First-principles data

1. O-adsorbed Al(110) (θ = 6.7 O/nm², initially adsorbate-free surface), removal of one surface atom as AlO(g), 0.90 nm² supercell: rev-vdW-DF2//r2SCAN+rVV10 (remark: not checked against measurements; a rebuilt layer, which a real surface needn't reach; an upper bound) energy of removal at the most favourable site found, using surface ligands where any are needed 6.15 eV
2. initially bare Si(100), with buckled dimers (p(2×2)), after adsorbing 5.1 F per nm², removal of one surface atom as SiF(g), 1.18 nm² cell: HSE06//r2SCAN+rVV10 (remark: not checked against measurements; an upper bound) energy of removal at the most favourable site found, using surface ligands where any are needed 5.91 eV
3. Si0.5Ge0.5(100)-2×1 with one H per dimer atom, post-replacement of 6.5 H/nm² with I, removal of one surface atom as GeI(g), 1.23 nm² supercell: rev-vdW-DF2//r2SCAN+rVV10 (remark: not checked against measurements; an upper bound; one random arrangement of the alloy) energy of removal at the most favourable site found, using surface ligands where any are needed 4.31 eV